DFT results

Within DFT (r2SCAN), Mg$_4$Cd$_4$S$_4$TeSe$_3$ (#139) (remark: doubtful: the cell and its end members may not have kept one structure) is found to have a mixing enthalpy with respect to P4/mmm MgCdSSe and P4/mmm MgCdSTe of 7.605 meV atom⁻¹.